[DFT (PBE)] CdSnAs2 (space group R-3m), Zn substituting for Cd, 1 in 7: density of states within about 0.4 eV of the Fermi energy = 0.504 states/eV per atom
[LDA (VWN)] Au2La (space group Imma, #74), neutral point defect H_i, 24-atom simulation cell: density of states within about 0.4 eV of the Fermi energy = 0.699 states/eV per atom
[DFT (PBE)] C11b NbSi2, point defect Re_Nb, 1 of 9 replaced: density of states within about 0.4 eV of the Fermi energy = 0.292 states/eV per atom
[DFT (PBEsol)] Al3Pt2 (space group P-3m1, #164), neutral point defect Vac_Pt, 30-atom simulation cell: density of states within about 0.4 eV of the Fermi energy = 0.226 states/eV per atom
[DFT-LDA] MoSeTe (space group Pm, #6), point defect Br_Se (site 1 of 4), 1 of 8 replaced: density of states within about 0.4 eV of the Fermi energy = 0.339 states/eV per atom
[rVV10] WSiC2 (space group P3m1), In substituting for W (site 2 of 2), 25% In: density of states within about 0.4 eV of the Fermi energy = 0.290 states/eV per atom
[r2SCAN meta-GGA] ordered Ta0.5Nb0.5N (space group Pmma, #51), neutral point defect N_i, 32-atom simulation cell: density of states within about 0.4 eV of the Fermi energy = 0.217 states/eV per atom
[r2SCAN meta-GGA] ordered W0.5Mo0.5N (space group P3m1, #156), point defect Ta_Mo (site 1 of 2), with 25% tantalum: density of states within about 0.4 eV of the Fermi energy = 0.316 states/eV per atom